Mo at the symmetric tilt GB in hcp Ru with boundary plane (10-13) and tilt axis [1-210], solute in place of Ru, solute density per area 2.25 nm⁻² by r2SCAN -> nearest-neighbor Mo-Ru distance (shortest) 2.70 Å, Bader charge qB of the Mo impurity 0.85 e, expansion normal to the boundary relative to the clean boundary 0.02 Å
Hf(NCO)⁺ + NCO⁻ channel in the electron-impact ion-pair dissociation of gas-phase Hf(NCO)2 by r²SCAN-D4//ωB97X-D3(BJ) (remark: not checked against measurements) -> thermodynamic threshold energy at 0 K 8.64 eV
complex of one oxygen vacancy and 2 hydrogen atoms near the a-SiO2/a-InGaZnO4 interface, in the amorphous SiO2, 5.6 Å away from interface 1 by TASK (remark: one site in one model; one charge is only metastable; the same calculation in HSE06 missed its lab check) -> (+2/+1) charge transition level above the VBM of amorphous InGaZnO4 3.48 eV, (+2/0) charge transition level above the VBM of amorphous InGaZnO4 2.88 eV
vacancy-compensated Sr-doped Pca2₁ Hf0.5Zr0.5O2, Sr on 9.38% of cation sites and vacancies on 4.69% of O sites, zero stress, single Zr15Hf14Sr3O61 SQS, single domain, axis 1 ∥ long axis, axis 3 ∥ P (fluorite reference) by HSE06 (remark: not checked against measurements) -> piezoelectric tensor component d33 -2.2 pm/V, piezoelectric tensor component d31 -1.7 pm/V, piezoelectric tensor component d32 -2.4 pm/V, piezoelectric tensor component d15 1.3 pm/V, piezoelectric tensor component d24 7.4 pm/V, effective piezoelectric coefficient d33,f of a clamped film along c -3.44 pm/V
ScAl (Pm-3m), Cl on Sc's site by r2SCAN (remark: not checked against measurements; may depend on the cell's size) -> defect formation energy relative to the lowest-energy Cl site at the Sc-rich limit where a native defect becomes spontaneous 1.86 eV, defect formation energy relative to the lowest-energy Cl site at the Al-rich limit where a native defect becomes spontaneous 0.00 eV, formation energy relative to the most stable Cl site, at the midpoint of the chemical potential range 0.92 eV
anatase TiO2 (I41/amd), Al on Ti's site, charge +1, spin 1, about Cs symmetry, nucleus: O with 3 Ti at 1.91 to 2.02 Å, 2.71 Å from the atom with the most spin, mean of 2 alike by DD-PBE0 on HSE06 geometries (remark: a lower, rearranged state exists) -> ¹⁷O hyperfine coupling (Axx + Ayy + Azz)/3 -5.38 MHz, ¹⁷O dipolar hyperfine coupling T (A∥ = a_iso + 2T) -4.69 MHz, oxygen-17 quadrupole coupling constant (QCC) 1.33 MHz, spin density integrated over the atom's Voronoi cell 0.061 electrons
tetragonal (P4mm) PbZr0.5Ti0.5O3(001) sandwiched between short-circuited Cu(001) electrodes, 17 cation planes thick, ending in (Zr,Ti)O2, ordered alloy, fcc Cu strained to fit the film, abrupt single-domain model by PBEsol on r²SCAN+rVV10 geometries (remark: not checked against measurements; a band edge may be pinned at the Fermi level) -> normal component of the electric field within the film (negative if directed against the polarisation) -3.0 MV/cm
otherwise hydrogen-terminated Si(001) 2x1 surface with non-rebonded SB-type steps, reaction Si3H8(g) → Si2H5* + SiH3* (dissociative adsorption) at two neighbouring atoms of a step's edge (bare Si and bare Si), surface cell area 4.73 nm² by transition-state theory on rev-vdW-DF2//r²SCAN+rVV10 (remark: r2SCAN+rVV10 missed its lab check on barriers; a spin crossing wasn't calculated) -> log k (base 10, s⁻¹) referenced to the adsorbed state, T = 800 °C 10.0, log k (base 10, s⁻¹) referenced to the adsorbed state, T = 1000 °C 10.3